Calculated properties

formula	space group	case	method	remark	result	experiment
CuRhF6	P-31c	-	SCAN0	-	theoretical widest gap near the Fermi level 2.900 eV; largest spin moment on one atom 1.250 μB	-
Cu2HgSnSe3Te	Cm	neutral Se vacancy (site 2 of 2), 32-atom cell	PBEsol	-	density of states within about 0.4 eV of the Fermi level 0.156 states/eV per atom	-
Au₂PtBa₆P	R3	Au(P)×, periodic cell with 40 atoms	r2SCAN	-	mean outward shift of the defect site's first shell of neighbours 0.102 Å; largest shift of a host atom 0.155 Å	-
Ta₃ZrC₄	I4/mmm	V(Zr)×, 32-atom supercell, referenced to the pure elements	r2SCAN+D3(BJ)-ATM+SOC	doubtful: it includes the strain energy of another functional's geometry	defect formation energy 5.34 eV	-
(112̄0) Al₂AgPtTi₂ surface	P6̄m2	film 8.8 angstroms in thickness	HSE06	-	work function 4.75 eV	-
Rb2KCu3P2	R-3m	-	PET-OMAD-S (machine-learned potential)	-	energy of formation -0.26 eV/atom	-
(001) Sr₃SeTe₂ surface	Immm	film 6.9 angstroms in thickness	optB88-vdW	-	ionization energy 3.73 eV	-
Rh3NiZn4	P4/mmm	Au substituting for Ni, 1 in 4	optB86b-vdW	doubtful: it includes the strain energy of another functional's geometry	substitution energy 0.07 eV	-
In₃N₂P	Cmc2₁	Pb(In) (site 3 of 3), site fraction 1/12	PBEsol	-	lattice constant a 3.765 Å; lattice constant b 19.69 Å; lattice constant c 6.040 Å; mean distance from the doped site to its 2 nearest neighbours 2.304 Å; change in volume per atom 1.738 %	-
(100) Sc₃SeS₂ surface	Immm	film 3.7 angstroms in thickness	r2SCAN+SOC	-	density of states within about 0.2 eV of the Fermi level 0.591 states/eV per atom	-
(001) Ir₂Ba surface	P4₃32	film 6.7 angstroms in thickness	LDA	doubtful: it includes the strain energy of another functional's geometry	surface energy 1.87 J/m2	-
dysprosium orthotantalate	P2/c	-	EV93	not the ground state	net moment 0.83 μB/atom	-
SnHfS₂Te₂	P2/m	nanosheet, 1 monolayer	r2SCAN+D3(BJ)	-	energy of formation -0.72 eV/atom	-
NiCo₄Fe₅	P4/m	-	HSE06	doubtful: it includes the strain energy of another functional's geometry	energy of formation -0.38 eV/atom	-
ReSrBa₂O₆	R3̄	Sr(Ba)×, periodic cell with 30 atoms	r2SCAN	-	mean outward shift of the defect site's first shell of neighbours -0.074 Å; largest shift of a host atom 0.195 Å	-
Al₃IrMg₂	R3̄m	Hᵢ×, 24-atom supercell, referenced to the pure elements	PBEsol	-	defect formation energy 0.34 eV	-
(110) PdRhY₂ surface	Fm3̄m	film 4.8 angstroms in thickness	r2SCAN	-	mean distance to the nearest neighbour 2.741 Å; distance between the film's outermost nuclei 2.551 Å; shortest distance between two atoms 2.710 Å	-
(101̄0) Cu₂YLiP₂ surface	P3̄m1	film 3.4 angstroms in thickness	r2SCAN	-	density of states within about 0.2 eV of the Fermi level 0.253 states/eV per atom	-
HfLi2Au2Hg	Cm	-	MACE-MPA-0 (machine-learned potential)	doubtful: it relaxed to a cell whose proportions differ from the given one's by over 8%	highest zone-centre vibration of the computed cell 322.7 cm⁻¹; energy of mixing from HfAu4Hg and HfLi4Hg in the C2/m structure -244.5 meV/atom	-
Al2Se3	P3m1	-	HSE06+D3(BJ)	-	theoretical band gap 2.18 eV	Al2Se3 (defect wurtzite, P63mc): band gap = 3.1 eV (300 K)
PdPt₂Te₆	P3̄1m	-	r2SCAN	-	volume 25.6 Å³/atom	-
AuCu₄Co₃Ru	Imm2	-	r2SCAN	-	energy of formation 0.19 eV/atom	-
AlGa₅N₃Sb₃	Cm	-	MACE-MPA-0 (machine-learned potential)	-	lowest optical phonon at the zone centre (negative if imaginary) 52.95 cm⁻¹	-
BaIr	R-3m	(11-20) surface, 6.5 Å film	LDA	-	net moment 0.00 μB/atom	-